Computed values

r²SCAN run on amorphous phase of In-Ga-Zn-O with 3:1:1 cation stoichiometry, In atom (bonded to 6 O; 3.97 Å from the defect) at an O vacancy (charge 0; the missing O was bonded to 1 In and 2 Ga; nearest metals In at 1.5 Å, Ga at 1.6 Å, Ga at 2.4 Å, Zn at 2.7 Å and In at 3.4 Å) (remark: not checked against measurements; a learned potential made the glass; with the core hole its sign may differ) finished: ΔE_B(In 1s, initial state) with respect to the pristine-film In average = -0.33 eV, In 1s binding energy shift in the initial-state approximation, relative to the same atom without the defect = 0.11 eV
CCSD(T)//PBE0-D3(BJ) run on gas-phase reaction NiF2 + H2 → NiHF + HF (remark: not checked against measurements; the program warned about an electronic state; a large T1 diagnostic) finished: enthalpy change of the reaction at 298 K = 93.4 kJ/mol
CCSD(T)//PBE0-D3(BJ) run on gas-phase reaction TiEt4 + H2S → TiEt3(SH) + C2H6 (remark: not checked against measurements; the barrier from the reactants' complex may be much higher) finished: one-step activation enthalpy at 298 K relative to the separated reactants = 22.4 kJ/mol
optB88-vdW//rev-vdW-DF2 run on SiI2N(C(CH3)(NCH3))(CH3)* → SiIN(C(CH3)(NCH3))(CH3)* + I* on the Co/Si-terminated CoSi2(110) surface (remark: not checked against measurements) finished: reaction energy relative to isolated adsorbed species, without coadsorbate interactions = -0.13 eV
RPBE//rev-vdW-DF2 run on Mo(CH2CHCHCH2)3 adsorbed on CO-precovered Mo(110) with 9.1 CO per nm², surface cell area 1.75 nm² (remark: the same calculation in rev-vdW-DF2 missed its lab check on clean surfaces; the program warned about an electronic state; includes a transfer of charge that depends on the cell, and is probably overstated) finished: ΔE_ads (negative for stable adsorption) = -0.33 eV
DD-RSH-CAM run on ordered AlSb0.75As0.25 (P-43m), Y incorporated on the Al sublattice, ordered phase of the alloy finished: shortest Y–As separation, defect charge 0 = 2.76 Å, Y dopant offset from the lattice site at q = 0 = 0.23 Å
HSE06 on r2SCAN geometries run on a-GaZnO (Ga:Zn = 1:1), O atom (bonded to 2 Ga and 1 Zn at 1.81 to 1.97 Å), undefected host, quenched structure no. 3 (remark: such values missed their lab check; a learned potential made the glass) finished: electric quadrupole coupling constant C_Q of the O-17 nucleus = 5.62 MHz
r2SCAN on HSE06 geometries run on B1 magnesium oxide, complex of Ga incorporated on the Mg sublattice and N incorporated on the O sublattice, charge -1, spin 1/2, about C4v symmetry, nucleus: N with 1 Ga at 1.90 Å and 5 Mg at 2.08 to 2.10 Å, part of the defect, 1.9 Å from the atom with the most spin (remark: this charge is never the stable one) finished: ¹⁴N NQCC = 1.53 MHz, site spin magnetisation (Voronoi-cell integration) = 0.067 electrons
r²SCAN run on Fe at the Σ5 (310)[001] symmetric tilt grain boundary in fcc Cu, one solute atom per 0.81 nm² (remark: only its sign was checked against measurements) finished: Rice-Wang strengthening energy per solute atom (positive = strengthening, negative = embrittling), solute left at its as-cleaved site = 0.44 eV, areal change in separation energy caused by the solute, with no solute rearrangement to other sites on the fracture surface = 0.09 J/m^2
rev-vdW-DF2 run on atomic F adsorbed on Si-terminated PtSi(011) (axes b < a < c) precovered with 5.1 F per nm², surface cell area 1.58 nm² (remark: this method missed its lab check on clean surfaces; the surface itself rearranges) finished: ΔE_ads (negative for stable adsorption) = -4.71 eV, ΔE_ads relative to the clean surface (positive = weaker adsorption) = 0.98 eV
PBEsol on HSE06 geometries run on Al2O3/cation-terminated In0.5Ga0.5As(001), O vacancy (charge +2; 1.7 Å into the amorphous Al2O3 from the interface; nearest its centre are O at 1.7 Å, Al at 1.8 Å and Al at 2.0 Å) in a stack (remark: atoms' shifts narrowly missed their lab check; one small model of the interface; the alloy is an ordered stand-in) finished: initial-state O 1s binding energy shift due to the defect, for a single atom 1.7 Å from the defect centre = 2.31 eV, initial-state Al 2p binding energy shift due to the defect, for a single atom 1.8 Å from the defect centre = 1.26 eV, initial-state Al 2p binding energy shift due to the defect, for a single atom 2.0 Å from the defect centre = 1.27 eV, initial-state O 1s binding energy shift due to the defect, for a single atom 2.2 Å from the defect centre = 1.77 eV, initial-state O 1s core-electron binding energy shift (ΔCEBE) induced by the defect on one atom lying 2.3 Å from its centre, the lower in value of 2 classes at that radius = -0.55 eV, initial-state O 1s core-level shift (CLS) in binding energy due to the defect for a single atom at 2.3 Å from its centre (higher in value of 2 inequivalent sites there) = 0.56 eV
RPBE on r2SCAN geometries run on trinickel silicide (Ni3Si) (Pm-3m), Sn incorporated on the Ni sublattice, chemical potentials bounded by the elemental phases or spontaneous vacancy formation, competing compounds not considered (remark: not checked against measurements) finished: dissolution energy of Sn from bulk Sn (Ni-rich) = 1.81 eV, dissolution energy of Sn from bulk Sn (Si-rich) = 1.24 eV